DFT results

We ran r2SCAN meta-GGA on tetragonal Sc₂MoAg in P4/mmm and found that its ΔHf is -0.01 eV/atom.